First-principles data

oxidative addition reaction Ru(CH2CHCHCH2)(CO)2 + Si2H6 → Ru(CH2CHCHCH2)(SiH3)2(CO)2 in the gas phase | ωB97X-D3(BJ) | Hirshfeld partial charge on the Ru atom of the first reactant: 0.31 e | second-reactant Si-Si bond length for the bond that reacts: 2.33 Å | Mayer bond order for the Si-Si bond of the second reactant that undergoes reaction: 0.95 | q(Si) (Hirshfeld, reacting atom of reactant 2): 0.2 e
TiAl in P4/mmm, free-standing [100] nanowire (d = 0.85 nm), indices of the four-atom cell, 14 atoms per repeat, as Al7Ti7, in a competing spin state with moments of up to 1.25 μB that sum to 3.53 μB | RPBE on rescaled r2SCAN geometries (remark: not checked against measurements; another spin state competes) | ballistic Landauer conductance normalised to wire cross-sectional area (axial current, 300 K): 0.372 ×10¹⁵ S/m²
amorphous 1:3:6 indium-gallium-zinc oxide, Zn atom (bonded to 5 O; 3.78 Å from the defect) at interstitial H (charge +1; as a hydroxyl; nearest metals Ga at 2.3 Å, Zn at 2.5 Å, In at 2.6 Å, In at 2.9 Å and Ga at 2.9 Å) | HSE06 on r2SCAN geometries (remark: such values missed their lab check; a learned potential made the glass) | nuclear quadrupole coupling constant C_Q of ⁶⁷Zn: 14.4 MHz
the gas-phase reaction YCp2Me → YCp2 + Me | a collision-limit estimate on ωB97M(2)//PBE0-D3(BJ) (remark: not checked against measurements) | upper bound on log10(k∞/s⁻¹) at 200 °C: -13.8 | upper bound on log10(k∞/s⁻¹) at 300 °C: -8.3 | upper bound on log10(k∞/s⁻¹) at 400 °C: -4.4
O vacancy with added Se near the amorphous SiO2/amorphous InGaZnO4 interface (model 2), a-InGaZnO4 side of interface 1, d = 1.2 Å | DFT-HSE06 (remark: one site in one model; a metastable level; includes a wider rearrangement of the stack; this method missed its lab check) | +1/0 CTL referenced to the VBM of amorphous InGaZnO4: 1.24 eV
α-cristobalite SiO2(101) with 4.9 single silanols per nm², band of the Si-O stretch of OH bonded to Si (mixed with the motion of the slab's own bonds; bend of OH bonded to Si; 2 modes per cell) at the reacting site after the step O-H* + SiH2I2 → O-SiH2I* + HI, 1.6 nm² cell | rev-vdW-DF2 (remark: such values missed their lab check in r2SCAN+rVV10; the product may have lower forms) | intensity-weighted mean harmonic frequency: 922 cm⁻¹
bare (-111) surface of monoclinic ZrO2, C atom (bonded to 3 H and N; one of 4 alike) of intact adsorbed Hf(NEtMe)4, surface coverage 0.75 nm⁻² | r2SCAN ΔSCF on r2SCAN+rVV10 geometries (remark: not checked against measurements) | ΔBE(C 1s) relative to C bonded to 3 H and 1 N in Hf(NEtMe)4(g): -0.78 eV | C 1s core-level shift in the initial-state approximation, referenced to C bonded to 3 H and one N in the free Hf(NEtMe)4 molecule: 0.41 eV | C 1s BE shift due to core-hole screening, relative to C coordinated by 3 H and N in gas-phase TEMAH: -1.19 eV
CHF3 adsorbed on H-terminated 4H-SiC(0001), with one H on each top Si atom, adsorbed without dissociation, 1.02/nm² | r2SCAN+rVV10 in VASP (remark: not checked against measurements) | ΔE_ads (negative means binding): -0.15 eV
extra Al atom in ordinary-density amorphous SiO2 built by bond switching, +2 charge state, Fermi level at the middle of the gap, averaged over supercells using the most stable site in each | HSE06 on r2SCAN geometries (remark: not checked against measurements; the glass is a bond-switching model) | insertion energy relative to an isolated Al atom: -1.21 eV
interstitial H near the interface of amorphous Al2O3 on amorphous InGaZnO4, 0.1 Å into the amorphous Al2O3 from interface 2, bonded to 1 O at charge +1, bonded to 1 Ga at charge -1 | TASK (remark: one site in one model; one charge is only metastable; its depth differs with its charge; the same calculation in HSE06 missed its lab check) | +1/-1 CTL referenced to the VBM of amorphous InGaZnO4: 3.36 eV
SF4 adsorbed on fluorinated monoclinic HfO2(-111), with 18.3 F per nm², coverage 0.76 per nm², intact | r2SCAN+rVV10 (remark: partly dissociated, with a bond stretched by over 18%; the surface is metastable, as it has a lower form; at best metastable, as a reacted form is lower in r2SCAN+rVV10; a bond of the surface opens) | surface distortion energy: 0.84 eV | E(adsorbate in adsorbed geometry) − E(relaxed free adsorbate): 1.03 eV | adsorbate-slab interaction energy, excluding deformation energies: -2.88 eV | nonlocal dispersion contribution to the adsorption energy: -0.30 eV | zero-point energy change upon adsorption (ΔZPE): 0.04 eV | maximum harmonic frequency of the adsorbate: 899 cm⁻¹
amorphous 3:1:2 indium-gallium-zinc oxide, Zn atom (bonded to 6 O; 3.42 Å from the defect) at interstitial H (charge +1; as a hydroxyl; nearest metals Zn at 2.5 Å, In at 2.7 Å, Ga at 2.8 Å, Ga at 3.0 Å and In at 3.1 Å) | DFT-r2SCAN (remark: such values missed their lab check; a learned potential made the glass; the structure isn't a minimum in HSE06) | nuclear quadrupole coupling constant C_Q of ⁶⁷Zn: 15.6 MHz | quadrupolar asymmetry: 0.53
carbon dangling bond (three silicon neighbors) with added fluorine near the interface between Al2O3 and the (0001) face of 4H-SiC, 1.1 Å deep in 4H-SiC, interface 2, C-face (000-1) 4H-SiC/Al2O3 | DFT-HSE06 (remark: one site in one model; the site was built around H, so may be tight; a lower structure may be missing; the passivant also bonds to other atoms; not checked against measurements) | binding energy (positive if bound) relative to interstitial F 4.8 Å into the 4H-SiC (Fermi level at the VBM of 4H-SiC): 3.40 eV
amorphous 5:1:3 indium-gallium-zinc oxide, O atom (of a hydroxyl; neighbours Zn at 1.91 Å (which has 4 O), Zn at 1.97 Å (4 O), Zn at 2.12 Å (5 O); H at 1.007 Å; 1.01 Å from the defect) at interstitial H (charge -1; as a hydroxyl; nearest metals Zn at 2.5 Å, Zn at 2.6 Å, Zn at 2.6 Å, In at 2.9 Å and In at 2.9 Å) | DFT-r2SCAN (remark: such values missed their lab check; a learned potential made the glass; metals trap two of the electrons, and in HSE06 such forms are almost never as stable as charge +1; includes a lasting rearrangement of the glass) | ¹⁷O C_Q: -4.17 MHz | quadrupolar asymmetry: 0.40
reaction Rh(CH2CHCHCH)(Cp)* → Rh(Cp)* + CH2CHCHCH* on Rh(111) | optB88-vdW//rev-vdW-DF2 (remark: this method puts whole depositions too far uphill) | energy of reaction with all species adsorbed separately: 0.01 eV
reaction Ir(CH2CHCH2)(CO)3(g) → Ir(s) + CH2CCH2(g) + 3 CO(g) + 1/2 H2(g) | ωB97M(2) with measured sublimation enthalpies (remark: the same calculation in ωB97M-V missed its lab check) | reaction enthalpy ΔH at T = 298 K: 3.22 eV
amorphous 2:1:1 indium-gallium-zinc oxide, In atom (bonded to 5 O; 2.87 Å from the defect) at interstitial H (charge +1; as a hydroxyl; nearest metals Zn at 2.5 Å, In at 2.6 Å, In at 2.7 Å, In at 2.9 Å and In at 3.2 Å) | DFT-r2SCAN (remark: not checked against measurements; a learned potential made the glass; without the cell's charged background, about 0.2 eV higher per unit of positive charge; with the core hole its sign may differ) | initial-state In 1s core-level shift (CLS) from the mean In binding energy in the defect-free film: -0.32 eV | In 1s binding energy shift without final-state effects, relative to the same atom in the absence of the defect: 0.12 eV
monoclinic Ga2O3, N dopant on an O site (NO), 3-coordinate O site, mean O–Ga bond length 1.87 Å, spin-only moments 0 μB (charge +1) and 1 μB (charge 0) | DFT-r2SCAN (remark: a lower electronic state was found; from an extrapolated curve; such values missed their lab check) | Franck–Condon relaxation energy in charge state 0 after a vertical transition from charge state +1: 3.65 eV | mean number of phonons emitted (Huang–Rhys factor) on relaxing in charge state 0 from the charge +1 geometry: 100
polar orthorhombic (Pca21) Hf0.5Zr0.5O2 with Mn on 6.25% of the cation sites and compensating vacancies on 3.12% of the O sites, stress-free, one quasi-random Hf15Zr15Mn2O62 cell | r2SCAN+rVV10 | effective CN of O: 3.4 | average bond length of O: 2.132 Å
hydrogen-covered 2×1 germanium (001) surface, band of the antisymmetric stretch of H bonded to two Ge (one mode per cell) at the reacting site after the step H* + H* → H2(g) (with both atoms from the first of two neighbouring top atoms that aren't dimerised (GeH-H and GeH-H); each site atom also has an outer H), 2.6 nm² supercell | DFT-PBEsol (remark: the product may have lower forms) | band position (harmonic approximation): 1547 cm⁻¹
borophosphosilicate glass with three B and two P to 14 Si (modelled as Si28B6P4O75), one Ne atom, at one cell's bottleneck, in a ring of 5 Si, 1 B, 1 P and 7 O atoms, centred 2.25 Å from the nearest atom of the undisturbed glass, closest contact Ne to B 2.47 Å | PBE0-D3(BJ) on r2SCAN+rVV10 geometries (remark: not checked against measurements; the glass is a bond-switching model) | activation energy for permeation, from the gas phase to the top of the easiest path through the glass: 0.33 eV | migration energy E_m (deepest site to the peak of the lowest-barrier path across the glass): 0.41 eV
reduced-density amorphous InGaZnO4 (ρ = 4.75 g cm⁻³), O atom (of a hydroxyl; neighbours Zn at 1.94 Å (which has 4 O), Zn at 2.13 Å (3 O), In at 2.17 Å (6 O); H at 0.972 Å; 0.97 Å from the defect) at interstitial H (charge -1; as a hydroxyl; nearest metals Zn at 2.4 Å, In at 2.5 Å, Zn at 2.5 Å, Zn at 2.9 Å and Ga at 3.1 Å) | r2SCAN ΔSCF (remark: a learned potential made the glass; metals trap two of the electrons, and in HSE06 such forms are almost never as stable as charge +1; without the cell's charged background, about 0.2 eV higher per unit of positive charge) | ΔE_B(O 1s) with respect to the pristine-film O average: 2.08 eV
β-Si3N4(0001) with 6.0 NH2/nm² and 6.0 NH/nm², band of the antisymmetric N-H stretch of hydrogen-bonded NH2 bonded to Si (one mode per cell) at the reacting site after the step N-H* + HfCp(NMe2)3 → N-Hf(C5H5)(NMe2)2* + HNMe2, 1.5 nm² supercell | rev-vdW-DF2 (remark: the product may have lower forms) | mean internuclear distance r of the bonds taking part in the stretch: 1.022 Å
bcc Mo Σ3 (111)[1-10] symmetric tilt grain boundary containing Al solute, solute coverage of one atom per 0.69 nm² | RPBE (remark: only its sign in r2SCAN was checked against measurements) | Rice-Wang change in work of separation per solute atom, solute left in its as-cleaved position (negative if embrittling): -0.45 eV
an N dangling bond (backed by two Si) near the interface of nitrided SiO2 on Si(110), 0.3 Å into the amorphous SiO2 from interface 2, total charge +1, reaction: N-H → bare N + H in a nearby bond | HISS (remark: one path at one site in one model; a carrier stays in the bands, so the reacting atoms have another charge; not checked against measurements) | E_a (forward): 3.48 eV | reverse barrier: 1.18 eV | total-energy change from initial to final state: 2.30 eV
gaseous Pt(OH)⁺, triplet, cation of: hydroxoplatinum | B2GP-PLYP-D3(BJ)//ωB97X-D3(BJ) (remark: the singlet is spin-contaminated, so the true gap is probably about twice this) | electronic energy difference (singlet minus triplet): 0.20 eV
reaction Ir(CH2CHCH2)3(g) + Al(C2H5)3(g) → IrAl(s) + 15/2 C2H4(g) | CCSD(T) with measured sublimation enthalpies and rev-vdW-DF2's formation energy of the solid | reaction enthalpy ΔH at T = 298 K: 0.46 eV
Zr(NMe2)4 adsorbed on bare TiN(100), coverage 0.86 per nm², intact | vdW-DF2 | shortest adsorbate–surface Zr–N distance: 2.41 Å
Ge-O bond breaking by OH⁻(aq) in GeO2 modeled as a GeCl(OH)2-OGeH3 cluster, 3 additional explicit water molecules, 1 M etchant, associative mechanism | ωB97M-V/C-PCM//B3LYP-D4 (remark: this method missed its lab check) | effective activation Gibbs energy at 25 °C (maximum rise above the lowest preceding minimum, reactants included): 64.6 kJ mol⁻¹ | log10 of the pseudo-first-order Eyring rate constant per bond in s⁻¹ at 25 °C and 1 mol/L etchant: 1.5
amorphous In-Ga-Zn oxide (In:Ga:Zn = 4:2:3), O atom (neighbours Ga at 1.82 Å (which has 3 O), Zn at 1.98 Å (4 O), In at 2.11 Å (5 O); 3.37 Å from the defect) at an O vacancy (charge +1; the missing O was bonded to 1 In, 1 Ga and 1 Zn; nearest metals Ga at 1.9 Å, Zn at 2.3 Å, In at 2.6 Å, Zn at 3.0 Å and In at 3.5 Å) | DFT-r2SCAN (remark: not checked against measurements; a learned potential made the glass; it may ionize in a larger cell; this form is never the stable one in HSE06) | A_iso(¹⁷O): -45.1 MHz | ¹⁷O hyperfine principal value (smallest in magnitude): -33.6 MHz | ¹⁷O hyperfine principal value (intermediate in magnitude): -33.8 MHz | largest-magnitude ¹⁷O A-tensor principal component: -68.0 MHz
MoO2⁻ + S dissociation channel of electron attachment to an isolated MoO2S molecule | PBE0-D3(BJ)//ωB97X-D3(BJ) (remark: not checked against measurements) | thermodynamic threshold energy at 0 K: 2.09 eV
pristine (010) facet of Pnma NiSi (smallest lattice constant b), C atom (bonded to H and 2 C, and to Ni of the surface) of intact adsorbed hexafluoroacetylacetone (enol), surface coverage 0.89 nm⁻² | r2SCAN on r2SCAN+rVV10 geometries (remark: the thin slab distorts; the surface is metastable, as it has a lower form) | ground-state QTAIM charge of C: -0.03 e | Bader charge on core-ionised C, counting the hole's positive charge: -1.16 e | number of electrons gained by the adsorbate on core-hole formation from Bader analysis, which overestimates the charge transfer: 0.82